CdZn3S2Se2 (R3m), neutral vacancy on the cadmium sublattice, 32-atom cell / DFT-PBEsol (remark: doubtful) / total spin magnetic moment of the cell 0.288 μ_B / largest on-site spin moment 0.059 μ_B